{"formula": "(110)-oriented germanium with hydrogen surface termination outside the reaction site", "case": "band of the antisymmetric Si-H stretch of SiH3 bonded to Si (one mode per cell) at the reacting site after the step Si2H6(g) → Si2H5* + H* (at two bonded surface atoms (bare Ge and bare Ge)), 1.4 nm² cell", "xc": "PBEsol", "remark": "not checked against measurements; the product may have lower forms", "infrared intensity (per cell, field normal to the surface) [km/mol]": 0.4}
{"formula": "α-cristobalite SiO2(101) surface with 4.9 single silanol groups per nm²", "case": "band of the bend of OH bonded to Si (mixed with the Si-O stretch of OH bonded to Si; motion of the slab's own bonds; the higher in wavenumber of 2 such; 2 modes per cell) at the reacting site before the step O-SiMe3* + AlMe3 → O-AlMe2* + SiMe4 (earlier: SiMe3(NMe2) binds at O-H and loses NMe2 as HNMe2), 1.6 nm² cell", "xc": "PBEsol", "remark": "not checked against measurements", "infrared intensity (per cell, field normal to the surface) [km/mol]": 11}
{"formula": "clean (0001) facet of hexagonal La2O3", "case": "band of the antisymmetric C-H stretch of CH3 bonded to N (the lower in wavenumber of 2 such; one mode per cell) at the reacting site after the step SiMe3(NMe2) → SiMe3* + NMe2*, 1.2 nm² cell", "xc": "rev-vdW-DF2", "remark": "not checked against measurements; the product may have lower forms", "infrared intensity (per cell, field normal to the surface) [km/mol]": 27}
{"formula": "uncovered (0001) face of ruthenium", "case": "band of the symmetric Co-C stretch of CH bonded to two C and Co (one mode per cell) at the reacting site after the step CoCp(CO)2 → Co(C5H5)(CO)* + CO*, 1.0 nm² cell", "xc": "r²SCAN+rVV10", "remark": "not checked against measurements; the product may have lower forms", "infrared intensity (per cell, field normal to the surface) [km/mol]": 1.1}